Calculated properties

ZnAlInS2Te2 (space group C2, no. 5) / DFT (PBEsol) (remark: doubtful) / electron band mass 0.23 m_e
Pb4Zn2S3Te3 (space group P3m1, no. 156), at p = 3 GPa / hybrid DFT (HSE06) / calculated band gap 0.9 eV